Simulation summary

Within DD-PBE0 on HSE06 geometries, the C_Ge–N_Ge complex in diamond-cubic germanium in Fd-3m (at the measured lattice, charge -2, spin 1/2, about C1 symmetry, nucleus: Ge with 4 Ge at 2.45 to 2.48 Å, 4.32 Å from the atom with the most spin) (remark: probably depends on the cell's size; the isotropic part lacks core polarization) is found to have an isotropic hyperfine coupling A_iso of the ⁷³Ge nucleus of -6.20 MHz and a b(⁷³Ge) (hyperfine tensor with A∥ = a + 2b) of -1.97 MHz.